vdW-DF-C09 run on CrTaO4 in I41md, no. 109, under biaxial strain of +0.8% in the (110) plane finished: magnetization M = 0.50 Bohr magnetons per atom
GGA-PBEsol run on Na3Fe3GeO8 in P2/m, no. 10 finished: magnetization M = 0.49 Bohr magnetons per atom
GGA-PBE run on Mn3InN in Pm-3m, no. 221 finished: magnetization M = 0.70 Bohr magnetons per atom [experiment: saturation moment per atom = 0.618 μB (perovskite, ferromagnetic, per Mn atom)]
RPBE run on Fe6CuSn4 in R-3m, at 20 GPa finished: magnetization M = 1.05 Bohr magnetons per atom